Calculated properties

Crystal & Space group & Case & Functional & Remark & ΔE$_{sub}$ [eV] \\
\hline
YRu$_2$Ge$_2$ & I4/mmm, tetragonal & Sb-for-Ge substitution, 1/10 substitution & HSE06 hybrid DFT & doubtful: it includes the strain energy of another functional's geometry & 0.5 \\